At the vdW-DF-cx level, a 2D sheet of S1 Se1 Sn2 (#11) (2L) shows a conduction band minimum below the vacuum level of 3.65 eV.

At the DFT (PBE) level, Al5 As2 P3 (#160) shows an a of 3.957 angstrom and a c-axis length of 48.44 angstrom.

According to DFT (PBE), the (100) surface plane of thallium gallium diselenide (TlGaSe2) (#140) (thickness t = 15.6 Å) (remark: doubtful: it includes the strain energy of another functional's geometry) has a surface energy per unit area of 0.09 J/m2.

At the MACE-MPA-0 (machine-learned potential) level, the (11-20) Cd1 Se2 Zn1 surface (#156) (thickness t = 8.4 Å) shows a surface energy per unit area of 0.22 J/m2.

At the DFT (PBEsol) level, Cd3 S1 Se1 Te1 (#44) shows a computed energy gap of 0.32 eV.

According to PET-OMAD-S (machine-learned potential), the (010) Ca1 Hf1 Pt2 surface (#38) (thickness t = 5.1 Å) has a surface energy per unit area of 1.41 J/m2.

At the DFT (r2SCAN) level, Si2GeSn (P3m1) shows a density of states N(E) averaged over approximately E_F ± 0.4 eV of 0.050 states/eV per atom.

At the DFT (PBE) level, B2 Nb3 (#127) shows a density of states N(E) averaged over approximately E_F ± 0.2 eV of 0.269 states/eV per atom.